Calculated properties

## amorphous-phase InGaZnO4, O atom (bonded to 3 In; 3.22 Å from the defect) at interstitial H (charge -1; as H on metal; nearest metals In at 1.8 Å, Zn at 2.0 Å, In at 2.2 Å, In at 2.7 Å and Zn at 2.8 Å)
r²SCAN results
remark: not checked against measurements; a learned potential made the glass; usually not the lowest form at this charge; without the cell's charged background, about 0.2 eV higher per unit of positive charge; with the core hole its sign may differ
O 1s XPS binding energy shift (initial-state approximation) referenced to the mean of all O sites in the defect-free film: -0.52 eV
initial-state contribution to the O 1s binding energy shift, referenced to the same atom with no defect present: -0.14 eV